DFT results

adsorbate-free Ru(0001) surface, ordered monolayer of the carboxylic acid C13H26O2 (R-COOH → RCOO* + ½ H2, R = dodecyl), 4.54 molecules/nm², 2 per cell by rev-vdW-DF2 (remark: this kind of calculation missed its lab check) → monolayer thickness (from the uncoated surface's top atom to the molecules', not counting H) 14.9 Å
amorphous InGaZnO₄ generated with a cooling rate of 3 K/ps, O atom (bonded to 2 In and 1 Ga; 3.42 Å from the defect) at an O vacancy (charge 0; the missing O was bonded to 1 In and 2 Ga; nearest metals Ga at 1.5 Å, Ga at 1.7 Å, In at 2.4 Å, In at 3.2 Å and Ga at 3.6 Å) by HSE06 on r2SCAN geometries (remark: such values missed their lab check; a learned potential made the glass) → quadrupole coupling C_Q of ¹⁷O -3.97 MHz
Ge (Fd-3m) with As on 0.781% of the Ge sites (3.4×10²⁰ cm⁻³), periodic array of neutral dopants, at the undoped r2SCAN lattice, no spin-orbit coupling, conduction band edge taken at L by DFT (r2SCAN) (remark: not checked against measurements) → number of free electrons per dopant 1
cubic Sc₂O₃, F_O–Hᵢ, charge-state-specific ground-state geometry by hybrid DFT (HSE06) (remark: not checked against measurements) → change in formation energy at a hydrostatic volume change of -1.5% (charge 0) 74 meV, change in formation energy at a hydrostatic volume change of +1.5% (charge 0) -75 meV, change in formation energy at -2% biaxial strain in the (001) plane in the most favourable orientation (charge 0) 107 meV, change in formation energy at +2% biaxial strain in the (001) plane in the most favourable orientation (charge 0) -117 meV, change in formation energy at -1% strain under uniaxial stress along [110] in the most favourable orientation (charge 0) 4 meV, change in formation energy at +1% strain under uniaxial stress along [110] in the most favourable orientation (charge 0) -38 meV
monoclinic HfO₂ (P2₁/c, No. 14), Coᵢ center, total spin moment of 2 μB in the +1 charge state and 1 μB in the 0 charge state, with a metastable structure in the 0 charge state by DFT (r2SCAN) (remark: the host also self-traps holes; such energies were too low in their lab check) → vertical emission energy if radiative (hole capture at charge 0) 2.65 eV, vertical photoionization energy (hole release from charge +1) 4.58 eV
amorphous In-Ga-Zn oxide (In:Ga:Zn = 5:1:3), O atom (bonded to 2 In and 2 Zn; 3.31 Å from the defect) at interstitial H (charge -1; as H on metal; nearest metals In at 1.8 Å, Zn at 1.9 Å, In at 2.7 Å, Zn at 2.8 Å and Zn at 3.6 Å) by DFT (r2SCAN) (remark: such values missed their lab check; a learned potential made the glass; usually not the lowest form at this charge) → quadrupole coupling C_Q of ¹⁷O -1.74 MHz, field-gradient asymmetry η 0.78
Co_2/F:Si(100)-(2×1), each dimer atom singly F-capped, putative ground state, reactive adsorption included by r2SCAN+rVV10 (remark: this method missed its lab check; an atom lies within the surface; it reacts with the surface, and a lower structure may well be missing) → binding energy per atom against isolated adatoms (positive if bound) 0.08 eV, binding energy per atom against free atoms (positive if bound) 3.87 eV
gas-phase dissociation ZnCl(OiPr) → Zn(OiPr) + Cl by CCSD(T)//ωB97X-D3(BJ) (remark: not checked against measurements) → bond dissociation energy at 0 K 4.54 eV
Co(0001) (clean surface), reaction Ru(EtCp)2 → C14H17Ru* + H* (by C-H scission; Ru(EtCp)2 = bis(ethylcyclopentadienyl)ruthenium) at a full inhibitor layer of (dimethylamino)trimethylsilane (bound by SiMe3(NMe2) → SiC5H14N* + ½ H2; 2.0 per nm²), less one molecule per cell,, at a gas pressure of 10 Pa, in a 1.47 nm² simulation cell by transition-state theory on rev-vdW-DF2//r2SCAN+rVV10 (remark: not checked against measurements; assumes that the H is carried off; the top may be a constrained point on the way into the layer; with estimated vibrations) → log10 of the net rate per site in s⁻¹, ignoring competing reactions (150 °C) 0.9, log10 of the net rate per site in s⁻¹, ignoring competing reactions (250 °C) 0.5, log10 of the net rate per site in s⁻¹, ignoring competing reactions (350 °C) 0.2
a-Al₂O₃ with an OH site density of 7.2 sites/nm², reaction Mo(C6H6)2 → Mo(C6H6)* + C6H6 at a full inhibitor layer of acetic acid (bound by AcOH + OH* → C2H3O2* + H2O; 5.4 per nm²), less one molecule per cell,, at a gas pressure of 10 Pa, in a 1.11 nm² simulation cell by transition-state theory on HSE06-D3(BJ)//r2SCAN+rVV10 (remark: not checked against measurements; a lower path may exist; an unconfirmed saddle; one patch of a glass that a learned potential made; the reference layer relaxed to a lower form; the slab has a lower form; with estimated vibrations) → Arrhenius activation energy of the reaction from the adsorbed state (250 °C) 1.82 eV, log10 of the rate constant of the reaction from the adsorbed state in s⁻¹ (250 °C) -5.8
the gas-phase reaction Nb(OtBu)5 → Nb(OH)(OtBu)4 + Me2C=CH2 by PBE0-D3(BJ)//ωB97M-V (remark: not checked against measurements) → activation enthalpy at 298 K (one step) 200.2 kJ/mol
surface reaction SiOCH₃* → CH₃O* + Si* on the Si-terminated NbSi₂(101̄2) surface by optB88-vdW//rev-vdW-DF2 (remark: not checked against measurements) → reaction energy (each species adsorbed separately) -0.20 eV
the aqueous cleavage of the Ga-O bond of GaF2(H2O)-OGa(OH)2(H2O) (a cluster model of Ga2O3) by H2O2 (keeping its O-O bond), 3 further explicit waters, etchant at 1 mol/L, a path on which the metal first binds the new group by ωB97M-V/SMD//B3LYP-D4 (remark: this method missed its lab check; the metal has fewer neighbors than in many solids, so may react far more easily than its film; the metal may hold too few waters; ωB97M-V's barriers on metals are below measured ones; forms with a further bridge, which can be much lower, were left out) → Gibbs energy barrier at 25 °C (largest rise from the reactants or any minimum reached first) 48.7 kJ/mol, log10 of the Eyring rate per bond in s⁻¹ (25 °C, 1 mol/L of etchant) 4.3
gaseous MoO2EtCl⁺, doublet, cation of: chloro(ethyl)dioxomolybdenum by ωB97X-D3(BJ) → Hirshfeld spin population on the ethyl ligand 0.72, Hirshfeld spin population on the Cl atom 0.01
gas-phase reaction Al(CH3CH(CH3)O)(CH3)2 + Si(O)(OSiH3)3 → Al(CH3CH(CH3)O)(CH2)(CH3) + Si(OH)(OSiH3)3, second reactant: a molecular model of a non-bridging oxygen, which is an Si-O radical; surface modeled: silica by ωB97X-D3(BJ) → Hirshfeld charge on the Al in the first product 0.58 e, O-H distance (new bond in the second product) 0.96 Å, O-H Mayer bond order (new bond in the second product) 0.93, Hirshfeld charge on the O at the reaction site in the second product -0.31 e
α-cristobalite SiO2(101) with 4.9 single silanols per nm², band of the O-H stretch of hydrogen-bonded OH bonded to Si (one mode per cell) at the reacting site before the step Hf-O-H* + SiH3(NiPr2) → Hf-O-SiH3* + HNiPr2 (earlier: HfCl4 binds at O-H and loses Cl as HCl, then H2O replaces the grafted group's Cl with OH, releasing HCl (three times)), 1.6 nm² cell by DFT-PBEsol (remark: such values missed their lab check in r2SCAN+rVV10) → harmonic wavenumber 3110 cm-1